DFT results

harmonic transition-state theory on RPBE//rev-vdW-DF2 gives the reaction Ru(chd)(CO)3* → Ru(chd)(CO)2* + CO* on Ru(10-15) precovered with 5.9 CO per nm² (1.69 nm² cell, chd: 1,3-cyclohexadiene) (remark: any barrier to entering the layer is left out; may be too fast, as any rise to the separated fragments isn't counted) a common logarithm of the reaction probability per surface collision from the gas phase at 300 °C, layer blocking not included of -5.0.